Calculated properties

Compound & Space group & System & Functional & Ru–Te nearest-neighbour bond length for charge +2 [angstrom] & Ru–Te nearest-neighbour bond length for charge +1 [angstrom] & Ru–Cd nearest-neighbour bond length for charge 0 [angstrom] \\
\hline
zinc-blende CdTe & F-43m & interstitial Ru & HSE & 2.70 & 2.80 & 2.61 \\